Simulation summary

CrAs2O7 in P-1 / r2SCAN+U / magnetic moment per atom: 0.20 Bohr magnetons per atom
SnVO(PO4) in P-1 / r²SCAN / magnetic moment per atom: 0.25 Bohr magnetons per atom
AgRhP2S6 in P-31c / r²SCAN / magnetic moment per atom: 0.00 Bohr magnetons per atom
La2AuI2 in R-3m / r2SCAN+rVV10 / magnetic moment per atom: 0.15 Bohr magnetons per atom
PdGeS in Pmn21 / r2SCAN+rVV10 / magnetic moment per atom: 0.00 Bohr magnetons per atom
EuSb2O4I in P4/mmm / r²SCAN (remark: the magnetic order is undecided) / magnetic moment per atom: 0.00 Bohr magnetons per atom
LiFeSi2O6 pyroxene in C2/c / GGA-PBE / magnetic moment per atom: 0.00 Bohr magnetons per atom
YO(OH) in P21/m / GGA-PBE / magnetic moment per atom: 0.00 Bohr magnetons per atom
LuOsIrB2 in C2/c / r²SCAN / magnetic moment per atom: 0.00 Bohr magnetons per atom
Eu3Sn in Pm-3m / r²SCAN / magnetic moment per atom: 5.47 Bohr magnetons per atom
Na2NiP in P4/nmm / r²SCAN / magnetic moment per atom: 0.00 Bohr magnetons per atom
MnSb4 in P21/c / r2SCAN+rVV10 / magnetic moment per atom: 0.00 Bohr magnetons per atom